Simulation summary

Crystal	Space group	expt.	Functional	Bulk modulus [GPa]
rock-salt GaAs	Fm-3m	GaAs (F-43m): bulk modulus 74.66 GPa (298 K, isothermal)	GGA-PBEsol	83
LaGdY₁₀	Cm, monoclinic	-	SevenNet-0 (machine-learned potential)	36